First-principles data

## Hf5Si3N in P63/mcm, interstitial P
r2SCAN results
change in total magnetic moment of the cell on adding one P atom: 0.00 Bohr magnetons

## Li3ScBi2 in P-3m1
r2SCAN results
E_f: -0.69 eV per atom